Computed values

Compound; System; Functional; Remark; Total electron-impact ionization cross section at 15 eV [Å²]; Total electron-impact ionization cross section at 20 eV [Å²]; Total electron-impact ionization cross section at 30 eV [Å²]; Total electron-impact ionization cross section at 50 eV [Å²]; Total electron-impact ionization cross section at 70 eV [Å²]; Total electron-impact ionization cross section at 100 eV [Å²]
gaseous TaF4Cl; name: chlorotetrafluorotantalum; binary-encounter-Bethe (BEB) theory on G0W0 levels//ωB97X-D3(BJ); not checked against measurements; 0.251; 2.12; 5.68; 9.27; 10.7; 11.2
gaseous ZrF3Cl; name: chlorotrifluorozirconium; binary-encounter-Bethe (BEB) theory on G0W0 levels//ωB97X-D3(BJ); not checked against measurements; 0.497; 2.49; 5.71; 8.83; 9.97; 10.3
gaseous TaF5(OH2); name: aquapentafluorotantalum; binary-encounter-Bethe (BEB) theory on G0W0 levels//ωB97X-D3(BJ); not checked against measurements; 0.0371; 1.78; 5.43; 9.38; 11.1; 12.0
gaseous MoO2HCl; name: chlorohydridodioxomolybdenum; binary-encounter-Bethe (BEB) theory on G0W0 levels//ωB97X-D3(BJ); not checked against measurements; 0.806; 3.25; 6.65; 9.66; 10.6; 10.6